First-principles data

| compound | space group | case | theory | calculated VBM–CBM gap [eV] |
|---|---|---|---|---|
| La2GeI2 | #166 | sheet, 1-layer | rev-vdW-DF2 | 0.40 |
| TaHfS2Se2 | #12 | sheet, 1-layer | HSE06+D3(BJ) | 0.00 |